DFT results

r2SCAN0 predicts that K2NiF4-type C2S has a formation energy from the elements of -3.21 eV per atom. Experimentally, Ca2SiO4 (phase not stated) has a formation enthalpy of -2307.5 kJ/mol (single crystal, 298 K).
r2SCANh predicts that CuPt-ordered AlGaAs2 has a formation energy from the elements of -0.57 eV per atom.
r2SCAN+U predicts that rhombohedral MnMgF6 (R-3, #148) has a formation energy from the elements of -3.05 eV per atom.
HSE06 hybrid DFT predicts that monoclinic MoTbO4F (P2_1/c, #14) has a formation energy from the elements of -2.90 eV per atom.
r2SCAN meta-GGA gives hafnium tin carbide MAX phase (P6_3/mmc, #194) a formation energy from the elements of -0.83 eV per atom.
r2SCAN meta-GGA predicts that Mo4GaAlC2 (P-6m2) has a formation energy from the elements of -0.15 eV per atom.
r2SCAN meta-GGA predicts that Li2Ta3N5 (C2/m) has a formation energy from the elements of -1.30 eV per atom.
r2SCAN meta-GGA gives monoclinic Al2W3Si4 (C2, #5) a formation energy from the elements of -0.27 eV per atom.
r2SCAN+rVV10 predicts that monoclinic Sn3S4 (C2/m, #12) has a formation energy from the elements of -0.43 eV per atom.
r2SCAN meta-GGA gives elpasolite ScNaCs2F6 a formation energy from the elements of -3.60 eV per atom.
r2SCAN+rVV10 predicts that tetragonal In7Cs2Sb (P-4m2, #115) has a formation energy from the elements of -0.26 eV per atom.
GGA-PBEsol gives orthorhombic NiY3Ge2 (Pnma, #62) a formation energy from the elements of -0.86 eV per atom.
r2SCAN meta-GGA predicts that cubic BiLa3O6 (Ia-3, #206) has a formation energy from the elements of -3.06 eV per atom.
r2SCAN meta-GGA gives tetragonal Ba5As2O2 (P4/mmm, #123) a formation energy from the elements of -1.95 eV per atom.
r2SCAN meta-GGA predicts that tetragonal MnCuRbS2 (I-4m2, #119) has a formation energy from the elements of -1.04 eV per atom.
r2SCAN meta-GGA predicts that alpha-magnesium silver antimonide has a formation energy from the elements of -0.26 eV per atom.
r2SCAN meta-GGA predicts that defect chalcopyrite cadmium indium telluride has a formation energy from the elements of -0.51 eV per atom.
r2SCAN meta-GGA gives SrAu8Zn4 (I4/mmm) a formation energy from the elements of -0.36 eV per atom.
optB86b-vdW predicts that rhombohedral Ge2Te3 (R-3m, #166) has a formation energy from the elements of -0.04 eV per atom.
r2SCAN meta-GGA predicts that monoclinic MoScSr2O6 (P2_1/c, #14) has a formation energy from the elements of -3.10 eV per atom.
r2SCAN meta-GGA predicts that orthorhombic AlCu3Ca2Ge4 (C222, #21) has a formation energy from the elements of -0.43 eV per atom.
r2SCAN meta-GGA gives orthorhombic Zr4BN (Imma, #74) a formation energy from the elements of -0.91 eV per atom.
r2SCAN meta-GGA predicts that FeB-type TiSi (Pnma) has a formation energy from the elements of -0.80 eV per atom. In the lab, it shows a formation enthalpy of -39.2 kcal/mol (orthorhombic).
r2SCAN+rVV10 predicts that monoclinic La2SiO5 (lanthanum oxyorthosilicate) (C2/c, #15) has a formation energy from the elements of -3.62 eV per atom.